Calculated properties

We ran HSE06 on the LaLu₂AlO₆(1 1 0) surface (Pmn2₁) (9.3 Å film) and found that its mean distance to the nearest neighbour is 1.987 Å, its distance between the film's outermost nuclei is 9.086 Å and its shortest distance between two atoms is 1.808 Å.
We ran HSE12 on Si substituting for V (12-fold site) in V5Se4 (I4/m) (6.67% Si) and found that its density of states within about 0.4 eV of the Fermi level is 0.174 states/eV per atom.
When O_F (site 1 of 2) in silver tetrafluoroborate (Cmcm) (1 in 24) is calculated with WC, the calculated widest gap near the Fermi level is 2.661 eV and the calculated gap between filled and empty levels is 0.314 eV.
When the (100) surface of GdScSb (P4/nmm) (8.6 Å film) is calculated with PBEsol, the density of states within about 0.2 eV of the Fermi level is 1.579 states/eV per atom, the spin polarisation near the Fermi level is -48.40 % and the largest spin moment on one atom is 6.918 μB.